Computed values

According to vdW-DF2, HexSH adsorbed on bare Mo(110) (0.89 intact molecules per nm²) (remark: at best metastable, as a reacted form is lower in r2SCAN+rVV10) has a shortest S(adsorbate)-Mo(surface) bond length of 2.55 Å.